Within r2SCAN+rVV10, WMoS2Te2 [P-6m2] is found to have a lowest q = 0 optical phonon frequency ν_opt (minus sign if imaginary) of 29.03 1/cm. Within MACE-MPA-0 (machine-learned potential), Mg3Cu5S7Se [#156] is found to have a lowest q = 0 optical phonon frequency ν_opt (minus sign if imaginary) of 20.47 1/cm.